crystal; symmetry; case; lab value; theory; remark; result
BiPO4; Cmmm; -; BiPO4 (P21/m): density 6.323 g/cm³; DFT-PBE; -; "mass density 7.048 g/cm³; mean nearest-neighbour distance 1.829 Å; a 6.912 Å; unit-cell edge length b 7.087 Å; unit-cell parameter c 2.924 Å; mean distance between the phosphorus site and the 6 closest atoms 1.788 Å"
InCuO; Aem2; -; -; DFT-PBE; -; "a 10.57 Å; unit-cell edge length b 6.491 Å; unit-cell parameter c 6.227 Å; mass density 6.043 g/cm³; mean nearest-neighbour distance 2.019 Å; smallest first-neighbour distance of indium 2.153 Å"
TaNbMo2; Pmmm; +1.5% shear strain between [010] and [001]; -; LAK; -; "density of states N(E) averaged over approximately EF ± 0.2 eV 0.732 states/eV per atom; mean carrier speed at the Fermi energy 6.216 10⁵ m/s; strain energy 1.250 meV/atom; shear component of the stress tensor 1.486 GPa"
WNb; Pm-3m; external pressure of 8 GPa; -; DFT (LDA); -; "density of states N(E) averaged over approximately EF ± 0.2 eV 0.497 states/eV per atom; mean carrier speed at the Fermi energy 9.467 10⁵ m/s"
Hf4AuCuAl6; C2/m; -; -; MACE-MPA-0 (machine-learned potential); -; B0 144 GPa
GaAlAsSb; P3m1; external pressure of 1 GPa; -; DFT-PBEsol; -; "a 4.140 Å; unit-cell parameter c 27.30 Å; mass density 4.809 g/cm³; mean nearest-neighbour distance 2.511 Å; smallest first-neighbour distance of arsenic 2.450 Å; distance from As to its farthest first-shell neighbor 2.506 Å"
Sc2GaAlO6; Cm; external pressure of 7.5 GPa; -; DFT-PBE; -; "distance from Sc to its farthest first-shell neighbor 2.292 Å; ΔV/V -5.525 %"
BiSbSeTe2; -; atomically thin sheet; -; HSE03; doubtful; electron affinity χ 4.47 eV
wurtzite Si0.5Ge0.5; P63mc; -; -; PET-OMAD-S (machine-learned potential); -; ΔEf 0.01 eV atom⁻¹
Cu2TlSe2O10; C2/m; biaxially strained by +1.5% in the (001) plane; -; DFT-PBEsol; -; "a 9.599 Å; unit-cell edge length b 6.163 Å; unit-cell parameter c 8.756 Å; mass density 4.770 g/cm³; mean nearest-neighbour distance 1.773 Å; smallest first-neighbour distance of oxygen 1.623 Å"
tetragonal SiS2; I-42d; using the GeS2 cell parameters; -; GW (G₀W₀@PBE); -; computed Eg (direct) 4.709 eV
SbVC2; -; atomically thin sheet; -; DFT-HSE06; doubtful; electron affinity χ 5.39 eV
ordered InSe0.5S0.5; -; atomically thin sheet; -; PBE+D3; doubtful; electron affinity χ 4.65 eV
Ag2LiScCl6; Fm-3m; external pressure of 6 GPa; -; DFT-r2SCAN; -; computed Eg (direct) 2.296 eV
Li2Si2O5; Ccc2; under biaxial strain of +3% in the (001) plane, other dimensions fixed; -; DFT-PBEsol; -; average in-plane stress (tensile positive) 5.424 GPa
InBSb2; P3m1; biaxially strained by -0.8% in the (11-20) plane; -; DFT-PBEsol; -; strain perpendicular to the (11-20) plane 1.012 %